Simulation summary

| Crystal | Symmetry | Functional | Remark | top zone-centre optical mode [cm^-1] |
|---|---|---|---|---|
| rhombohedral P2 Sr1 Th1 | R-3m, rhombohedral | r2SCAN+rVV10 | without LO-TO splitting | 284 |